Calculated properties

SCAN+rVV10 gives ordered NaTaSe0.5S1.5 in P3m1 a computed lowest direct band-gap energy E_dir of 1.331 eV.

r²SCAN predicts that BaPbF6 (barium lead fluoride) in R-3 has a computed lowest direct band-gap energy E_dir of 4.093 eV.

rev-vdW-DF2 predicts that ordered Sc0.8Ga0.2N in Immm (in the Sc4InN5 lattice) has a computed lowest direct band-gap energy E_dir of 0.790 eV.

HISS gives Ga5P2As2Sb in R3m a computed lowest direct band-gap energy E_dir of 0.952 eV and a harmonic average of the effective mass of holes over crystal directions of 0.209 m₀.

r²SCAN+rVV10 predicts that Ba2LuO3Cl in P4/nmm has a computed lowest direct band-gap energy E_dir of 3.487 eV.

HSE06+D3(BJ) predicts that SnPtS3Se in Cm (uniaxially strained by +3% along [001], zero transverse strain) has a computed lowest direct band-gap energy E_dir of 1.776 eV, an E_strain of 9.582 meV per atom and a longitudinal stress in uniaxial tension (+) or compression (−) of 4.840 GPa.

evGW@r²SCAN gives SrAu2SiSSe3 in P1 a computed lowest direct band-gap energy E_dir of 2.905 eV.

r²SCAN+rVV10+SOC predicts that K2CaCdSb2 (potassium calcium cadmium antimonide) in P-4m2 (uniaxially strained by +2.4% along [100], zero transverse strain) has a computed lowest direct band-gap energy E_dir of 0.917 eV.

HSE03 predicts that Cs2KI3 (cesium potassium iodide) in P-3m1 has a computed lowest direct band-gap energy E_dir of 4.571 eV.

DD-r²SCANH+SOC predicts that SeO2 in Fdd2 has a computed lowest direct band-gap energy E_dir of 5.394 eV.

evGW0@r²SCAN predicts that Sr3SSe2 in P-3m1 has a computed lowest direct band-gap energy E_dir of 4.587 eV.

B3LYP predicts that LiLaSe2 (lithium lanthanum selenide) in P-3m1 has a computed lowest direct band-gap energy E_dir of 3.296 eV.